## Si in Fd-3m, ordered alloy with Sb on 1 of 16 Si sites, neutral Si15Sb cell of symmetry F-43m, in shear on (111) along [11-2], other stresses relaxed
r²SCAN results
remark: on a coarse k-mesh that may miss the band edges
bandgap between the highest occupied and lowest unoccupied states at the maximum of the r2SCAN stress–strain curve (zero if the guest species contributes free carriers): 0.00 eV